formula	space group	system	functional	shortest chlorine-nitrogen distance [angstrom]	shortest chlorine-niobium distance [angstrom]	Cl offset from the closest perfect-lattice Nb position (a vacancy) [angstrom]
NbN (niobium mononitride)	P6̄m2, no. 187	Cl at a vacancy trap on the Nb sublattice, chlorine with 6 N and 8 Nb in its coordination shell	r²SCAN	2.41	2.55	0.24